DFT results

* SnPb2GeSe4 (P4/mmm): r2SCAN (remark: doubtful: the cell and its end members may not have kept one structure) E_mix (ref. SnPb3Se4 and SnGe3Se4, both Pm-3m) 36.34 meV atom⁻¹